Computed values

Calculations on Ag₂SiTe₃ (Cc) with HSE yield a calculated energy band gap of 1.00 eV.
With r²SCAN, we obtain for chromium diboride (Pbam) a calculated energy band gap of 0.00 eV. In experiments on CrB2 (P6/mmm), the band gap is 0 eV (a metal, no gap).
With HSE, we obtain for Y3BiO7 (Cmcm) a calculated energy band gap of 3.10 eV.
Calculations on GeSi₁₁As (Cm) with an optimally tuned hybrid with spin-orbit coupling yield a calculated energy band gap of 0.58 eV.
With HSE, we obtain for Be2SiS2Br4 (Fdd2) a calculated energy band gap of 4.80 eV.
With HSE, we obtain for AgMg2InTe4 (I-42m) a calculated energy band gap of 2.06 eV.
With r²SCAN, we obtain for HfTaCo3Ga (P63mc) (no spin) a calculated energy band gap of 0.00 eV.
With HSE, we obtain for NaRbO (P4/nmm) a calculated energy band gap of 3.68 eV.
With r²SCAN, we obtain for Sm₂Li₂Ge₃ (Cmcm) (remark: 4f levels left out) a calculated energy band gap of 0.00 eV.
Calculations on HgZnBeTe3 (C2221) with G0W0 with spin-orbit coupling yield a calculated energy band gap of 1.86 eV.
With HSE, we obtain for K2YF5 (Cmcm) a calculated energy band gap of 8.16 eV.
Calculations on Ba5Pa4O15 (P-3c1) with HSE yield a calculated energy band gap of 4.58 eV.